First-principles data

r²SCAN gives the vacancy–hydrogen complex (V_Zr–H_i) in monoclinic zirconia (charge -3, C1 symmetry, atom: the defect's H, with 1 O as neighbours) (remark: the structure may be metastable in r2SCAN) an on-site force constant (stiffest axis, with all other atoms held) of 39.2 eV/Å², an on-site force constant (middle axis, with all other atoms held) of 3.25 eV/Å², an on-site force constant (softest axis, with all other atoms held) of 1.67 eV/Å² and a harmonic zero-point energy with H less that with D of 86 meV.
r²SCAN+rVV10 gives HNEt2 adsorbed on α-cristobalite SiO2(101) with 4.9 single silanols per nm² (coverage 0.61 per nm², intact) (remark: at best metastable, as a reacted form is lower in r2SCAN+rVV10) a net Bader charge on the adsorbate of 0.11 e and a vacuum level shift on adsorption of -0.49 eV.